First-principles data

Calculations on an O atom (neighbours Zn at 2.05 Å (which has 4 O), In at 2.18 Å (6 O), In at 2.21 Å (5 O), In at 2.29 Å (5 O); 2.87 Å from the defect) at an O vacancy holding one H (charge +1; as H on metal; the missing O was bonded to 1 In, 1 Ga and 2 Zn; nearest metals Zn at 1.9 Å, Ga at 1.9 Å, In at 2.2 Å, Zn at 2.4 Å and In at 3.4 Å) in amorphous mixed oxide of indium, gallium and zinc in the atomic proportions 1:1:2 with DFT-r2SCAN (remark: such values missed their lab check; a learned potential made the glass) yield a quadrupole coupling C_Q of ¹⁷O of -2.51 MHz and a field-gradient asymmetry η of 0.81.